Calculated properties

Q: What does rev-vdW-DF2 give for a bilayer of GaSe-type Ga2SeTe (Te-Ga-Ga-Se from the bottom) on ZrSe2 midway between AbC AccA and AbC BaaB stacking (sites lettered from the bottom, anions in capitals, strained to a common lattice) (remark: not checked against measurements; rough, as the gap is nearly or fully closed; sensitive to the choice of valence shells)?
A: The energy relative to AbC AccA stacking is 26.87 meV per unit cell and the vdW gap d_vdW (atomic plane to atomic plane) is 3.351 Å.

Q: What does HSE06-D3(BJ) on r2SCAN+rVV10 geometries give for an antiparallel bilayer of GaSe-type AlS on PtS2 midway between AbC AccA and AbC BaaB stacking (registry given bottom first, anions in caps, strained to a shared lattice constant a) (remark: not checked against measurements; sensitive to the layer spacing, which this method didn't relax)?
A: The energy relative to AbC AccA stacking is 24.96 meV per unit cell.

Task: estimate the optB86b-vdW result for a bilayer of GaSe-type GaInS2 (S-In-Ga-S from the bottom) on HfSe2 midway between AbC AccA and AbC BaaB stacking (registry given bottom first, anions in caps, strained to a shared lattice constant a) (remark: not checked against measurements; sensitive to the choice of valence shells).
Answer: energy relative to AbC AccA stacking 20.10 meV per unit cell and vdW gap d_vdW (atomic plane to atomic plane) 3.153 Å

Q: What does optB86b-vdW give for an antiparallel bilayer of GaSe-type AlSe on HfSe2 in AbC CbbC stacking (registry given bottom first, anions in caps, strained to a shared lattice constant a) (remark: not checked against measurements; sensitive to the choice of valence shells)?
A: The energy relative to AbC AccA stacking is 73.40 meV per unit cell and the vdW gap d_vdW (atomic plane to atomic plane) is 3.729 Å.

Q: What does r2SCAN+rVV10 give for an antiparallel bilayer of GaSe-type AlSe on PtSe2 with its upper layer shifted 7/12 of the cell's long diagonal from AbC CbbC stacking (bottom-to-top lettering, capital letters mark anions, one common strained lattice for all layers, AbC AccA registry at 1/3) (remark: not checked against measurements)?
A: The energy relative to AbC AccA stacking is 6.63 meV per unit cell, the vdW gap d_vdW (atomic plane to atomic plane) is 3.300 Å and the electrostatic potential offset between vacuum plateaus (top minus bottom) is 162.1 mV.